Simulation summary

1. trigonal Co₂AlSi₂ (P3̄m1, trigonal), Asᵢ center: r2SCAN (remark: with one Al atom pushed out of its site) V(host + one As atom) − V(host) 10.2 Å³